DFT results

| formula | symmetry | case | method | result | experimental value |
|---|---|---|---|---|---|
| BiAlB2O6 | C2 | +3.38% shear strain between [100] and [010] | PBE0@PBE | calculated minimum direct band gap 6.694 eV | - |
| Rb2InGaAs2O | Cm | at 4 GPa | r2SCAN | calculated minimum direct band gap 1.611 eV | - |
| SnY4S7 | P-3m1 | - | rev-vdW-DF2 | calculated minimum direct band gap 1.524 eV | - |
| PbZrO3 | Amm2 | - | mBJ | calculated minimum direct band gap 4.005 eV | - |
| 8H-SiC | P63mc, no. 186 | +5.4% shear, axes [11-20] and [1-100] | r²SCAN+rVV10 | calculated minimum direct band gap 3.043 eV | unstrained SiC (3C, F-43m): smallest direct gap = 6.0 eV (298 K) |
| Sn3SbO4F3 | R3, no. 146 | - | HSE06 | calculated minimum direct band gap 4.064 eV | - |
| ZnSnSSe | P63mc | -1% biaxial strain in the (0001) plane | GLLB-SC | calculated minimum direct band gap 1.759 eV | - |
| C12H7NO3 | P-1 | at 2 GPa | HSE06+D3 | calculated minimum direct band gap 2.856 eV | - |
| Cd8Mg2SeSTe8 | P1 | at 3 GPa | HSE06 | calculated minimum direct band gap 1.889 eV | - |
| Na2MgIBr3 | Immm | at 1.5 GPa | SCAN0 | calculated minimum direct band gap 5.783 eV; median energy of optical transitions 9.962 eV | - |
| C14H24Si2 | C2/m, no. 12 | - | HSE06+D3 | calculated minimum direct band gap 5.783 eV; directionally averaged hole effective mass (harmonic mean) 2.968 m₀ | - |
| CSe2 | R-3c, no. 167 | - | SCAN+rVV10 | calculated minimum direct band gap 2.479 eV | - |